Q: What does PBE give for the (001) facet of BaNi2As2 in C2/m (11.7 Å film)?
A: The vacuum work function is 4.20 eV.

Task: estimate the PBEsol result for aluminum substituting for iron in γ-TiFeH2 in Cmmm (25% Al).
Answer: unit cell dimension a 6.161 Å, b 7.258 Å, unit cell dimension c 2.718 Å and avg. dopant–NN distance (5 neighbors) 2.059 Å

Task: estimate the LDA result for a sheet of In2TeSe in Pmn21 (2 layers).
Answer: me* 0.13 m_e

Q: What does PBE give for PtPdSi2 in Pmn21?
A: The unit cell dimension a is 3.561 Å, the b is 5.640 Å, the unit cell dimension c is 6.080 Å, the density is 9.727 g/cc, the ⟨dNN⟩ is 2.450 Å and the separation of the closest pair of atoms is 2.441 Å.

Q: What does HSE06 give for SnSSe in Cm?
A: The computed smallest direct gap is 1.508 eV.

Q: What does PBE give for an isolated sheet of LaLuTe6?
A: The vacuum work function is 4.84 eV.

Q: What does PBE give for a neutral aluminum-site vacancy in WAlBi in I4mm (27-atom cell, from the pure elements)?
A: The E_form is 0.94 eV.

Task: estimate the PBE result for a thin film exposing the (110) face of MnNi2Si (about 8 Å thick, with Fe for the outermost Mn).
Answer: ⟨dNN⟩ 2.420 Å, thickness between the outermost atoms 6.343 Å and substituent–host NN distance in the slab 2.482 Å